Simulation summary

OH-terminated m-HfO₂(1̄11) (terminal OH: 2.3 nm⁻², bridging OH: 2.3 nm⁻²), surface Hf atom (bonded to 6 O, and to Br of the adsorbate; 1.8 Å below the adsorbate-free surface's top heavy atom) beside the adsorbed product of the step O-HfBr3* + H2O → O-HfBr2(OH)* + HBr (earlier: HfBr4 binds at O-H and loses Br as HBr), coverage 0.76 per nm² by r2SCAN ΔSCF on r2SCAN+rVV10 geometries (remark: its lab check passed, but had no case like this; its calibration, in a metal, may not carry over; the product may have lower forms; less sure for a transition metal in a compound) => Hf 4f7/2 binding energy (referenced to the vacuum level of the adsorbate-free surface, calibrated to one measured line) 21.45 eV
α-cristobalite SiO2(101) with 4.9 single silanols per nm², reaction O-GaEt2* + H2O2 → O-GaEt(OEt)* + H2O (oxidant's insertion; following O-H* + GaEt3 → O-GaEt2* + C2H6; the grafted Ga is bonded to one O and one OH of the surface), 1.63 nm² cell by r2SCAN+rVV10 (remark: the saddle covers only a later part of the step) => TS bond length of the new Ga-O bond 1.92 Å, TS bond length of the new C-O bond 1.43 Å, TS bond length of the new H-O bond 1.15 Å, TS bond length of the scissile Ga-C bond 2.97 Å, O-O distance at the transition state (a bond that the reaction breaks) 2.33 Å, TS bond length of the scissile O-H bond 1.31 Å